Q: What does MS1 give for a Nb_Zn^{0} center in NbPd6Zn (P4/mmm, tetragonal) (simulation box of 32 atoms)?
A: The density of states within about 0.4 eV of the Fermi energy is 0.270 states/eV per atom.

Task: estimate the DFT (r2SCAN) result for a neutral O vacancy in LuVNO (P4/mmm) (32-atom cell).
Answer: net spin magnetic moment per cell 0.000 μ_B and maximum site-projected spin moment 2.401 μ_B

Task: estimate the DFT (r2SCAN) result for Mo3V13 (Amm2, orthorhombic).
Answer: density of states within about 0.4 eV of the Fermi energy 1.324 states/eV per atom

Task: estimate the N12 result for Sc2RuNi (P4/mmm).
Answer: density of states within about 0.4 eV of the Fermi energy 0.451 states/eV per atom

Q: What does DFT (r2SCAN) give for a Pb_Al center in 413 MAX phase AlN3Ti4 (12.5% Pb-doped)?
A: The lattice parameter along the a axis is 2.988 Å, the length of lattice vector c is 23.48 Å, the average distance from the dopant site to its 12 nearest neighbors is 2.938 Å and the per-atom volume change ΔV/V_0 is 0.875 %.

Q: What does vdW-DF-C09 give for Pb substituting for Ag in Co2NiAg (I4/mmm) (1 in 9)?
A: The density of states within about 0.4 eV of the Fermi energy is 1.327 states/eV per atom, the spin polarization ratio near the Fermi energy is -72.53 % and the maximum site-projected spin moment is 1.702 μ_B.

Q: What does BEEF-vdW give for Co2PdPt (P-1)?
A: The density of states within about 0.4 eV of the Fermi energy is 1.018 states/eV per atom, the spin polarization ratio near the Fermi energy is -71.30 % and the maximum site-projected spin moment is 1.910 μ_B.

Q: What does DFT-PBEsol give for a Ga_P^{0} center (next to 4 Ga) in Al3Ga2InP6 (P3m1, trigonal) (simulation box of 48 atoms) (remark: doubtful)?
A: The net spin magnetic moment per cell is 0.142 μ_B and the maximum site-projected spin moment is 0.010 μ_B.